First-principles data

Task: estimate the MACE-MPA-0 (machine-learned potential) result for MnRh2SeO8 in P2/m (remark: doubtful; without LO-TO splitting).
Answer: highest optical phonon frequency at Γ 528 cm⁻¹

Task: estimate the MACE-MPA-0+D3(BJ) (machine-learned potential) result for In2Se5 in Cc (remark: without LO-TO splitting).
Answer: highest optical phonon frequency at Γ 234 cm⁻¹

Q: What does r²SCAN+D3(BJ) give for C5H10N10S2 in P-1, #2 (remark: without LO-TO splitting)?
A: The highest optical phonon frequency at Γ is 3156 cm⁻¹.

Q: What does SevenNet-l3i5 (machine-learned potential) give for Zn2SnGeO6 in R3 (remark: without LO-TO splitting)?
A: The highest optical phonon frequency at Γ is 657 cm⁻¹.

Q: What does hybrid DFT (HSE06) give for LuNiSi in I41md, #109 (remark: without LO-TO splitting)?
A: The highest optical phonon frequency at Γ is 391 cm⁻¹.

Q: What does DFT-PBEsol give for LaCu4Sn2 in I4/mcm, #140 (remark: without LO-TO splitting)?
A: The highest optical phonon frequency at Γ is 232 cm⁻¹.

Q: What does PET-OMat-S (machine-learned potential) give for Sc2MnNi3 in Cmmm, #65 (remark: without LO-TO splitting)?
A: The highest optical phonon frequency at Γ is 251 cm⁻¹.

Task: estimate the EAM (force field) result for CoCu2Al4 in R-3m, #166 (remark: doubtful: it relaxed to a cell whose proportions differ from the given one's by over 8%; without LO-TO splitting).
Answer: highest optical phonon frequency at Γ 292 cm⁻¹

Q: What does hybrid DFT (HSE06) give for Pt2Pd3 in I4/mmm, #139 (remark: without LO-TO splitting)?
A: The highest optical phonon frequency at Γ is 211 cm⁻¹.

Q: What does DFT-PBEsol give for TaW5Ti in Fmm2 (remark: without LO-TO splitting)?
A: The highest optical phonon frequency at Γ is 254 cm⁻¹.

Q: What does MACE-MPA-0 (machine-learned potential) give for Sr2CoZnO2Se2 in P3m1, #156 (remark: without LO-TO splitting)?
A: The highest optical phonon frequency at Γ is 545 cm⁻¹.

Q: What does WC give for NbRuGe in P-6m2 (remark: without LO-TO splitting)?
A: The highest optical phonon frequency at Γ is 280 cm⁻¹.